Calculated properties

MgZnO$_2$ (Pmc21) with 6.25% of the Zn sites occupied by Ge (1.3×10²¹ cm⁻³), ordered (non-random) alloy, ordered array of neutral dopants, undoped-host r2SCAN cell, site point group Cs, SOC off by r2SCAN (remark: not checked against measurements; another form is close in energy, and other methods may prefer it) => change in energy with doping of the lowest level arising from valence band edge splitting -0.231 eV, spectral weight in the lowest-energy level arising from valence band edge splitting 13 %, energy shift upon doping of the second-lowest component of the split valence band maximum 0.049 eV, SW of the 2nd-lowest VBM sublevel 67 %
diamond (Fd-3m) with Sb on 1.56% of the C sites (2.8×10²¹ cm⁻³), periodic array of neutral dopants, at the undoped r2SCAN lattice, no spin-orbit coupling by r2SCAN (remark: not checked against measurements) => change in energy with doping of the lowest level arising from valence band edge splitting -1.755 eV, spectral weight in the lowest-energy level arising from valence band edge splitting 8 %, energy shift upon doping of the second-lowest component of the split valence band maximum 0.141 eV, SW of the 2nd-lowest VBM sublevel 88 %
HfS2 (P-3m1) with As on 5.56% of the S sites (1.7×10²¹ cm⁻³), bulk layered crystal, periodic array of neutral dopants, at the undoped r2SCAN+rVV10 lattice, no spin-orbit coupling by r2SCAN on r2SCAN+rVV10 geometries (remark: not checked against measurements; its carriers are neither clearly free nor bound; the valence band edge is ill-defined) => change in energy with doping of the lowest level arising from valence band edge splitting -0.278 eV, spectral weight in the lowest-energy level arising from valence band edge splitting 40 %, energy shift upon doping of the second-lowest component of the split valence band maximum 0.565 eV, SW of the 2nd-lowest VBM sublevel 53 %
4H-SiC (P63mc) with Be on 6.25% of the C sites (3.0×10²¹ cm⁻³), periodic array of neutral dopants, site beside 4 Si (quasi-cubic), at the undoped r2SCAN lattice, site symmetry 3m, no spin-orbit coupling by HSE06 on r2SCAN geometries (remark: not checked against measurements; another form is close in energy, and other methods may prefer it; the valence band edge is ill-defined) => doping-induced valence-band-edge shift ΔE$_v$ for the lowest split component (majority spin) -0.175 eV, weight of the valence band maximum (VBM) state in its lowest split level, majority spin 68 %, doping-induced shift of the second-lowest level of the split valence band edge (majority spin) 2.640 eV, majority-spin spectral weight of the second-lowest level of the split valence band edge 21 %
Si (Fd-3m) with Zn on 0.781% of the Si sites (3.9×10²⁰ cm⁻³), periodic array of neutral dopants, at the undoped r2SCAN lattice, no spin-orbit coupling by r2SCAN (remark: not checked against measurements; its carriers are neither clearly free nor bound; the valence band edge is ill-defined) => change in energy with doping of the lowest level arising from valence band edge splitting -0.274 eV, spectral weight in the lowest-energy level arising from valence band edge splitting 34 %, energy shift upon doping of the second-lowest component of the split valence band maximum 0.240 eV, SW of the 2nd-lowest VBM sublevel 65 %
Cl-doped InAs (F-43m, 5.6×10²⁰ cm⁻³, 3.12% of As sites substituted), periodic array of neutral dopants, at the undoped r2SCAN+rVV10 lattice, site symmetry mm2, no spin-orbit coupling by HSE06 on r2SCAN geometries (remark: not checked against measurements; the host is distorted throughout the cell) => change in energy with doping of the lowest level arising from valence band edge splitting -0.097 eV, spectral weight in the lowest-energy level arising from valence band edge splitting 59 %, energy shift upon doping of the second-lowest component of the split valence band maximum 0.022 eV, SW of the 2nd-lowest VBM sublevel 29 %
Si$_3$Ge in the P-4m2 structure with 0.521% substitution of Si by N (1.9×10²⁰ cm⁻³), ordered alloy, q = 0 dopants in a periodic supercell, 4 Si first neighbours, undoped-host r2SCAN lattice parameters, site symmetry C$_s$, scalar-relativistic by TASK on r2SCAN geometries (remark: not checked against measurements) => doping-induced valence-band-edge shift ΔE$_v$ for the lowest split component (majority spin) -0.025 eV, weight of the valence band maximum (VBM) state in its lowest split level, majority spin 55 %, doping-induced shift of the second-lowest level of the split valence band edge (majority spin) 0.044 eV, majority-spin spectral weight of the second-lowest level of the split valence band edge 38 %
Zn$_2$SnO$_4$ (P$_{4122}$) doped to 1.5×10²¹ cm⁻³ with Ti on the Zn sublattice (6.25% of sites), periodic neutral impurity centers of point group 2, first coordination shell of 6 O, pristine r2SCAN lattice vectors, non-SOC calculation by LAK on r2SCAN geometries (remark: not checked against measurements) => doping-induced valence-band-edge shift ΔE$_v$ for the lowest split component (majority spin) -0.412 eV, weight of the valence band maximum (VBM) state in its lowest split level, majority spin 11 %, doping-induced shift of the second-lowest level of the split valence band edge (majority spin) -0.081 eV, majority-spin spectral weight of the second-lowest level of the split valence band edge 44 %, dopant-induced energy shift of the third-lowest component of the split VBM, majority-spin channel 0.018 eV, percentage spectral weight of the third-lowest split VBM level, majority-spin channel 30 %
cubic SrTiO$_3$ (Pm-3m) doped with W on 12.5% of the Ti sites (2.1×10²¹ cm⁻³), neutral dopants on a regular lattice, r2SCAN cell of the dopant-free crystal, SOC off by r2SCAN (remark: not checked against measurements) => change in energy with doping of the lowest level arising from valence band edge splitting -0.416 eV, spectral weight in the lowest-energy level arising from valence band edge splitting 33 %, energy shift upon doping of the second-lowest component of the split valence band maximum -0.147 eV, SW of the 2nd-lowest VBM sublevel 66 %
P63mc phase of InN incorporating 2.0×10²¹ Si atoms per cm³ in place of 6.25% of its In atoms, neutral dopants on a regular lattice, r2SCAN cell of the dopant-free crystal, SOC off by LAK on r2SCAN geometries (remark: not checked against measurements) => change in energy with doping of the lowest level arising from valence band edge splitting -0.572 eV, spectral weight in the lowest-energy level arising from valence band edge splitting 8 %, energy shift upon doping of the second-lowest component of the split valence band maximum -0.029 eV, SW of the 2nd-lowest VBM sublevel 77 %
Zn$_2$SnO$_4$ (P$_{4122}$) doped to 1.5×10²¹ cm⁻³ with W on the Sn sublattice (12.5% of sites), neutral dopants on a regular lattice, r2SCAN cell of the dopant-free crystal, SOC off by TASK on r2SCAN geometries (remark: not checked against measurements) => doping-induced valence-band-edge shift ΔE$_v$ for the lowest split component (majority spin) -0.096 eV, weight of the valence band maximum (VBM) state in its lowest split level, majority spin 19 %, doping-induced shift of the second-lowest level of the split valence band edge (majority spin) 0.009 eV, majority-spin spectral weight of the second-lowest level of the split valence band edge 77 %
Zn$_2$SnO$_4$ (P$_{4122}$) doped to 1.5×10²¹ cm⁻³ with Ti on the Sn sublattice (12.5% of sites), neutral dopants on a regular lattice, r2SCAN cell of the dopant-free crystal, SOC off by HSE06 on r2SCAN geometries (remark: not checked against measurements) => change in energy with doping of the lowest level arising from valence band edge splitting -0.078 eV, spectral weight in the lowest-energy level arising from valence band edge splitting 8 %, energy shift upon doping of the second-lowest component of the split valence band maximum -0.001 eV, SW of the 2nd-lowest VBM sublevel 72 %, change on doping of the energy of the third-lowest level split off the valence band edge 0.078 eV, spectral weight of the third-lowest split valence-band-edge level 17 %
hexagonal 2H-WSe$_2$ (P63/mmc) with W sites 4.17% occupied by Ti (6.7×10²⁰ dopants/cm³), layered crystal in bulk form, neutral dopant superlattice, r2SCAN+rVV10 cell parameters of the undoped host, SOC excluded by r2SCAN on r2SCAN+rVV10 geometries (remark: not checked against measurements) => minority-spin VB edge shift (doped − undoped), lowest split level -0.500 eV, minority-spin spectral weight carried by the lowest level arising from the splitting of the valence band maximum (VBM) 16 %, energy of the second-lowest minority-spin VBM-derived level relative to the undoped VBM 0.181 eV, spectral weight of the second-lowest VBM-derived level (minority spin) 83 %
2H-MoS2 (P63/mmc) with N on 2.08% of the S sites (7.7×10²⁰ cm⁻³), bulk layered crystal, periodic array of neutral dopants, at the undoped r2SCAN+rVV10 lattice, no spin-orbit coupling by TASK on r2SCAN+rVV10 geometries (remark: not checked against measurements) => change in energy with doping of the lowest level arising from valence band edge splitting -0.612 eV, spectral weight in the lowest-energy level arising from valence band edge splitting 17 %, energy shift upon doping of the second-lowest component of the split valence band maximum 0.176 eV, SW of the 2nd-lowest VBM sublevel 80 %
cubic SrTiO$_3$ (Pm-3m) doped with Sb on 12.5% of the Ti sites (2.1×10²¹ cm⁻³), neutral dopants on a regular lattice, r2SCAN cell of the dopant-free crystal, SOC off by r2SCAN (remark: not checked against measurements; forms that distort the whole host were lower) => change in energy with doping of the lowest level arising from valence band edge splitting -0.365 eV, spectral weight in the lowest-energy level arising from valence band edge splitting 32 %, energy shift upon doping of the second-lowest component of the split valence band maximum -0.123 eV, SW of the 2nd-lowest VBM sublevel 67 %
P63mc phase of InN incorporating 2.0×10²¹ Te atoms per cm³ in place of 6.25% of its N atoms, neutral dopants on a regular lattice, r2SCAN cell of the dopant-free crystal, SOC off by TASK on r2SCAN geometries (remark: not checked against measurements) => change in energy with doping of the lowest level arising from valence band edge splitting -0.282 eV, spectral weight in the lowest-energy level arising from valence band edge splitting 23 %, energy shift upon doping of the second-lowest component of the split valence band maximum 0.180 eV, SW of the 2nd-lowest VBM sublevel 62 %
bulk SiGe (F-43m) in which Mg substitutes for 6.25% of the Si (N_Mg = 1.5×10²¹ cm⁻³), periodically doped ordered alloy, neutral impurities, r2SCAN cell parameters from before doping, excluding SOC by r2SCAN (remark: not checked against measurements) => change in energy with doping of the lowest level arising from valence band edge splitting -0.741 eV, spectral weight in the lowest-energy level arising from valence band edge splitting 21 %, energy shift upon doping of the second-lowest component of the split valence band maximum 0.407 eV, SW of the 2nd-lowest VBM sublevel 75 %
MgZnO$_2$ (Pmc21) with 12.5% of the Mg sites occupied by W (2.6×10²¹ cm⁻³), periodically doped ordered alloy, neutral impurities, r2SCAN cell parameters from before doping, excluding SOC by LAK on r2SCAN geometries (remark: not checked against measurements; the host is distorted throughout the cell) => minority-spin VB edge shift (doped − undoped), lowest split level -0.485 eV, minority-spin spectral weight carried by the lowest level arising from the splitting of the valence band maximum (VBM) 10 %, energy of the second-lowest minority-spin VBM-derived level relative to the undoped VBM -0.349 eV, spectral weight of the second-lowest VBM-derived level (minority spin) 15 %, shift of the third-lowest sublevel of the split valence band maximum upon doping, minority-spin channel 0.043 eV, spectral weight of the third-lowest level into which the valence band edge splits, minority spin 44 %
heavily Sn-doped diamond (Fd-3m, doping concentration 1.4 × 10²¹ cm⁻³, 0.781% of C lattice sites), neutral dopants on a regular lattice, r2SCAN cell of the dopant-free crystal, SOC off by TASK on r2SCAN geometries (remark: not checked against measurements) => change in energy with doping of the lowest level arising from valence band edge splitting -0.682 eV, spectral weight in the lowest-energy level arising from valence band edge splitting 32 %, energy shift upon doping of the second-lowest component of the split valence band maximum 0.387 eV, SW of the 2nd-lowest VBM sublevel 65 %
As-doped GaN (P63mc, 1.39% of N sites substituted, 6.1×10²⁰ cm⁻³), neutral dopants on a regular lattice, r2SCAN cell of the dopant-free crystal, SOC off by r2SCAN (remark: not checked against measurements) => change in energy with doping of the lowest level arising from valence band edge splitting -0.117 eV, spectral weight in the lowest-energy level arising from valence band edge splitting 53 %, energy shift upon doping of the second-lowest component of the split valence band maximum 0.277 eV, SW of the 2nd-lowest VBM sublevel 41 %
C-substituted InAlP$_2$ (P-4m2, 12.5% of the In sublattice, dopant concentration 1.4×10²¹ cm⁻³), ordered (non-random) alloy, ordered array of neutral dopants, undoped-host r2SCAN cell, site point group Cs, SOC off by TASK on r2SCAN geometries (remark: not checked against measurements; another form is close in energy, and other methods may prefer it; the valence band edge is ill-defined) => doping-induced valence-band-edge shift ΔE$_v$ for the lowest split component (majority spin) -0.200 eV, weight of the valence band maximum (VBM) state in its lowest split level, majority spin 10 %, doping-induced shift of the second-lowest level of the split valence band edge (majority spin) -0.015 eV, majority-spin spectral weight of the second-lowest level of the split valence band edge 40 %, dopant-induced energy shift of the third-lowest component of the split VBM, majority-spin channel 0.231 eV, percentage spectral weight of the third-lowest split VBM level, majority-spin channel 11 %
bulk AlAs (F-43m) in which Cd substitutes for 6.25% of the Al (N_Cd = 1.4×10²¹ cm⁻³), neutral dopants on a regular lattice, r2SCAN cell of the dopant-free crystal, SOC off by r2SCAN (remark: not checked against measurements) => change in energy with doping of the lowest level arising from valence band edge splitting -0.538 eV, spectral weight in the lowest-energy level arising from valence band edge splitting 14 %, energy shift upon doping of the second-lowest component of the split valence band maximum 0.201 eV, SW of the 2nd-lowest VBM sublevel 82 %
P63mc phase of AlN incorporating 1.3×10²¹ Sb atoms per cm³ in place of 2.78% of its N atoms, neutral dopants on a regular lattice, r2SCAN cell of the dopant-free crystal, SOC off by HSE06 on r2SCAN geometries (remark: not checked against measurements) => change in energy with doping of the lowest level arising from valence band edge splitting -0.170 eV, spectral weight in the lowest-energy level arising from valence band edge splitting 85 %, energy shift upon doping of the second-lowest component of the split valence band maximum 1.570 eV, SW of the 2nd-lowest VBM sublevel 9 %
γ-InSe (R3m) doped with N on 2% of the Se sites (3.4×10²⁰ cm⁻³), bulk layered crystal, periodic neutral dopants, site beside 3 In (lower half of its layer, along z), undoped r2SCAN+rVV10 lattice, site symmetry 3m, no SOC by r2SCAN on r2SCAN+rVV10 geometries (remark: not checked against measurements; another form is close in energy, and other methods may prefer it; its carriers are neither clearly free nor bound; the valence band edge is ill-defined) => minority-spin VB edge shift (doped − undoped), lowest split level -0.229 eV, minority-spin spectral weight carried by the lowest level arising from the splitting of the valence band maximum (VBM) 42 %, energy of the second-lowest minority-spin VBM-derived level relative to the undoped VBM 0.228 eV, spectral weight of the second-lowest VBM-derived level (minority spin) 56 %